Computed values

Formula & Symmetry & Theory & Result \\
\hline
Cs4 I8 Rb3 Tl1 & #166 & r2SCAN+rVV10 & principal EFG component V$_{zz}$ at the Rb site 0.90 ×10²¹ V/m²; asymmetry parameter of the electric field gradient at Rb 0.38; abs(C$_Q$) for Rb 2.91 MHz; highest pure quadrupole resonance frequency of rubidium 1.49 MHz; principal EFG component V$_{zz}$ at the Tl site 1.07 ×10²¹ V/m²; asymmetry parameter of the electric field gradient at Tl 0.00 \\
C12H8O4 & P-1 & r2SCAN+rVV10 & computed minimum direct band gap 2.55 eV \\
Cu4 S1 Se5 & #59 & r2SCAN meta-GGA & mean net atomic charge of Cu from Bader analysis 0.54 e; mean net atomic charge of Se from Bader analysis -0.29 e; mean net atomic charge of S from Bader analysis -0.71 e \\
Br1 P5 Sr8 & #82 & r2SCAN+rVV10 & volume 28 Å^3/atom \\
C1 N1 V4 Zn2 & #164 & r2SCAN meta-GGA & ρ × λ (worst axis) 63.5 ×10⁻¹⁶ Ω m² \\
La4AsSe2S & P2/m & r2SCAN+rVV10 & K$_0$ 77 GPa \\
Hf2 Nb1 Zr1 & #123 & r2SCAN meta-GGA & enthalpy of formation 0.1 eV/atom \\
Au2 Ga9 La3 & #71 & r2SCAN meta-GGA & enthalpy of formation -0.6 eV/atom \\
Mg3 Pd2 Y3 Zn1 & #189 & r2SCAN meta-GGA & spectral extent of optical hyperbolicity 0.00 eV; interband ε$_2$ averaged over 800–2500 nm 40 \\
Sb3 Sc2 Zr1 & #139 & r2SCAN+rVV10 & interband contribution to ε$_2$ at 0.5 eV 13; interband contribution to ε$_2$ at 0.75 eV 12; interband contribution to ε$_2$ at 1 eV 11; interband contribution to ε$_2$ at 1.25 eV 11; interband contribution to ε$_2$ at 1.5 eV 12; interband contribution to ε$_2$ at 2 eV 14 \\
La2 Rh1 Zn3 & #25 & r2SCAN meta-GGA & mean net atomic charge of La from Bader analysis 1.41 e; mean net atomic charge of Rh from Bader analysis -1.29 e; mean net atomic charge of Zn from Bader analysis -0.51 e \\
Fr1 I3 Li2 & #115 & r2SCAN + SOC & spin splitting of the valence band 9 meV; k-linear spin-splitting coefficient of the valence band 0.14 eV Å; spin splitting Δ$_{CB}$ 0.00 meV \\